When a (001) slab of Cu6Ni5Rh [P2/m] (thickness t = 6.1 Å) is calculated with DFT (PBEsol), the E_vac − EF is 5.1 eV. We ran r2SCAN meta-GGA on a (100) slab of Zn5Ag2Ni [I4/mmm] (thickness t = 10.0 Å) and found that its E_vac − EF is 4.4 eV. We ran r²SCAN+rVV10 on the (110) surface of Y5NiSe4 [I4/m] (12.6 Å film) and found that its E_vac − EF is 3.2 eV. When the (010) surface of Ti2GaGe3 [Amm2] (10.9 Å film) is calculated with DFT (PBEsol), the E_vac − EF is 4.6 eV. We ran MS0 on a (110) slab of AgZrHf [P4/mmm] (thickness t = 9.0 Å) and found that its E_vac − EF is 3.7 eV. When a (001) slab of AlFe2 [I41/amd] (thickness t = 22.3 Å) is calculated with GAM, the E_vac − EF is 4.4 eV. When a (001) slab of WTi3 [Cmcm] (thickness t = 4.4 Å) is calculated with HSE06 hybrid DFT, the E_vac − EF is 4.1 eV. When a (10-10) slab of ZnPtSr [P-62m] (thickness t = 12.5 Å) is calculated with r2SCAN meta-GGA, the E_vac − EF is 2.3 eV. When a (10-10) film of In3RhCa3Ge2 (slab thickness of about 13 Å, indexed in the ordered cell, Ca atoms nearest the surface replaced with Y) is calculated with DFT (PBEsol), the E_vac − EF is 3.5 eV. We ran AM05 on a (10-10) slab of ZnPd2CoSc4 [R-3m] (thickness t = 5.3 Å) and found that its E_vac − EF is 2.8 eV. When a (11-20) slab of NiPdFeMn [P3m1] (thickness t = 7.7 Å) is calculated with r2SCAN meta-GGA (remark: doubtful), the E_vac − EF is 4.1 eV. When a (100) slab of Zn2CuAu [Pmmn] (thickness t = 6.6 Å) is calculated with r2SCAN meta-GGA, the E_vac − EF is 4.7 eV. When a (100) slab of InPt2Pr2 [P4/mbm] (thickness t = 7.7 Å) is calculated with DFT (PBEsol), the E_vac − EF is 2.9 eV. We ran r²SCAN+rVV10+SOC on a sheet of α-ruthenium(III) iodide [R-3] (3-layer-thick film) and found that its E_vac − EF is 5.5 eV. When a (110) slab of Au3RhHf2 [P4mm] (thickness t = 4.9 Å) is calculated with HSE06 hybrid DFT (remark: doubtful), the E_vac − EF is 4.4 eV. We ran TM on a (100) slab of TaZr2Si2 [P4/mbm] (thickness t = 13.7 Å) and found that its E_vac − EF is 3.8 eV.